hafnium(IV) nitride (Hf3N4) in Cmcm by HSE06 hybrid DFT => heat of formation -1.7 eV atom⁻¹
CsInTe2 in I-4m2, carriers: both by HSE06 with spin-orbit coupling where it matters, over all directions => CBM effective mass 0.19 m_0
TiGeO4 in P2_12_12 by r2SCAN+rVV10 => volume per atom 10 Å3/atom
Ta2OsAl3 in P6_3/mmc, (10-10) facet by DFT (PBEsol) => workfunction 4.1 eV